Computed values

[SevenNet-0+D3(BJ) (machine-learned potential)] LaLuAl2O6 (#51), Pmma-ordered, unlike-pair fraction 67%: V/N = 10.4 Å^3/atom
[PBE0@PBE] Ge3Si5 (Cm), +1.5% uniaxial strain along [100], other dimensions held: computed minimum direct band gap = 1.986 eV
[PBEsol] Hg5S3SeTe (#160), ε_biax = -3% in the (0001) plane: lattice constant a = 4.153 Å, unit-cell parameter c = 54.23 Å, ρ = 8.029 g/cm^3, average nearest-neighbor distance ⟨d_NN⟩ = 2.565 Å, shortest center-to-vertex distance in the Hg coordination polyhedron = 2.506 Å, maximum first-shell bond length around mercury = 2.799 Å
[HSE06@PBE] TaSbO5 (#107): computed band gap = 3.81 eV
[PBE] BiIn3O6 (#146): lowest zone-center optical phonon frequency (negative if imaginary) = 101.5 1/cm
[MACE-MPA-0 (machine-learned potential)] TiSi5C6 (P3m1): V/N = 11.0 Å^3/atom
[LAK] WTi4C5 (#166): N(E) within ~0.2 eV of E_F = 0.201 states/eV per atom
[PBE] La2CrO6 (#121), ε_biax = -0.5% in the (001) plane (remark: doubtful): CBM effective mass = 1.52 m_e
[SCAN] InGaAlN3 (#8): m_h* (harmonic average over directions) = 0.518 m_e
[HSEsol] HfGe3O8 (I4/mmm): computed band gap = 0.98 eV
[PBEsol] ScBi2FeO6 (#146), ε_biax = -2.4% in the (0001) plane: net spin moment = 0.50 Bohr magnetons per atom
[HSE06] TaNb2VO10 (#6), +2.4% axial strain along [010] at fixed cross-section: computed minimum direct band gap = 2.954 eV
[MACE-MPA-0 (machine-learned potential)] WReS3Se, two-dimensional crystal, -3% in-plane uniaxial strain perpendicular to the shortest lattice vector: strain energy E_s = 8.335 meV atom⁻¹, 2D uniaxial stress σ (positive in tension) = -2.845 N/m
[SevenNet-0 (machine-learned potential)] ScCu (#221), same cell size and shape as ScAg: bulk modulus = 43 GPa
[PBE] BaMnAsBi (I-4m2), on the lattice of BaMnSbBi: average nearest-neighbor distance ⟨d_NN⟩ = 3.048 Å, As-site bond length averaged over the 4 nearest neighbours = 2.634 Å
[PET-OMat-S (machine-learned potential)] Ti3VB4 (Pm): formation energy = -0.84 eV/atom